Simulation summary

LaPd2SbP (Cmme, No. 67), Ag(Pd) (5-fold site), 1-in-12 replacement; GGA-PBEsol; mean density of states in a window of roughly ±0.4 eV centred on EF: 0.394 states/eV per atom
ordered Mg0.75Cd0.25O (Pmn2_1, No. 31), Sb(Mg) (site 1 of 2), 1-in-12 replacement; r²SCAN; energy of substitution: 5.84 eV
Fe-Ni compound Fe5Ni7 (C2/m, No. 12), (100) facet, 5.3 Å slab; HSE (remark: doubtful: it includes the strain energy of another functional's geometry); γ_surf: 1.91 J/m2
Rh-Pt-Al compound RhPt4Al5 (P4/m, No. 83); r²SCAN; formation energy from the elements: -1.02 eV atom⁻¹
Cd2SPo(110) (I-42d, No. 122), 6.7 Å slab; HSEsol; theoretical direct band gap: 1.906 eV
titanium nickel silicide (Ti2Ni3Si4) (P2_1/c, No. 14), Hf(Ti), 1-in-8 replacement; r²SCAN; energy of substitution: -0.16 eV
WTi3Mo2C6 (C2/m), neutral C vacancy (next to 2 Mo, 3 Ti and 1 W), 36-atom cell; v2-sregTM; mean density of states in a window of roughly ±0.4 eV centred on EF: 0.353 states/eV per atom
La-Cu-Zn compound La3Cu2Zn7 (C2/m, No. 12), (100) facet, 8.8 Å slab; GGA-PBEsol; mean density of states in a window of roughly ±0.2 eV centred on EF: 0.749 states/eV per atom
Ir-Al compound Ir3Al4 (R-3m, No. 166), (0001) facet, 13.5 Å slab; mBEEF (remark: doubtful: it includes the strain energy of another functional's geometry); γ_surf: 1.75 J/m2
Al3NAsSb (Cm, No. 8), V(Al) (q = 0) (site 1 of 6), 36-atom cell, chemical potentials of the pure elements; vdW-DF2 (remark: doubtful: it includes the strain energy of another functional's geometry); formation energy E_f: 0.32 eV
Ti4Mn4Co4SnGe3 (P-43m, No. 215); r²SCAN (remark: doubtful: the gap is so narrow that the bands may be inverted); electron band mass: 2.36 m_0
Ti3Nb2C4 (C2/m), (001) surface, 19.6 Å film; DFT-LDA; work function Φ: 3.19 eV
Cd4ZnS4Te (R3m, No. 160); r²SCAN; volume per atom: 25.9 A^3/atom
Ga3N2P(10-10) (P31m, No. 157), 10.2 Å slab; HSE; conduction band minimum below the vacuum level: 3.88 eV
Y6Bi2Sb3Te (P-1), W substituting for Sb (site 1 of 2), 1 in 9; BEEF-vdW (remark: doubtful: it includes the strain energy of another functional's geometry); energy of substitution: 6.18 eV
Mg2NiO3 (P-3m1), (11-20) surface, 8.9 Å film; GGA-PBEsol; net magnetization: 0.25 μB/atom
Ag5SnP2Se8 (P1, No. 1), middle impurity pair; r²SCAN (remark: doubtful: the reference from which the result counts may be unsound); defect pairing energy (negative when pairing is favourable): -0.624 eV
nickel tin antimonide (Ni3Sn2Sb2) (P1, No. 1), Sb(Sn) (q = 0) (6-fold site), supercell of 35 atoms; HSE; mean density of states in a window of roughly ±0.4 eV centred on EF: 0.327 states/eV per atom
niobium titanium carbide (NbTi5C6) (P2/m, No. 10); HSE; mean density of states in a window of roughly ±0.4 eV centred on EF: 0.152 states/eV per atom
Nb-Mo-Cu compound Nb5Mo4Cu (P4/mmm, No. 123); GGA-PBEsol; mean density of states in a window of roughly ±0.4 eV centred on EF: 0.776 states/eV per atom
Cd2Hg2SSe3 (R3m), neutral Se-on-S antisite, 32-atom cell; HSE; theoretical largest eigenvalue gap in the neighborhood of the Fermi level: 0.502 eV; theoretical occupied-unoccupied gap: 0.502 eV
Fe-Al compound Fe4Al3 (I4/mmm, No. 139); r²SCAN-L; mean density of states in a window of roughly ±0.2 eV centred on EF: 0.439 states/eV per atom; spin polarization near EF: 1.92 %; largest on-site spin moment: 2.433 Bohr magnetons
zirconium gallium silicide (Zr4GaSi) (I422, No. 97); r²SCAN; lattice parameter a: 6.653 Å; c: 5.387 Å
hafnium tantalum carbide (HfTa5C6) (P4/mmm, No. 123); HSEsol; mean density of states in a window of roughly ±0.4 eV centred on EF: 0.243 states/eV per atom